Computed values

Task: estimate the GGA-PBE result for Li2TaNbO6 in R3 (+1.5% biaxial strain in the (11-20) plane).
Answer: volume 11.1 Å³ per atom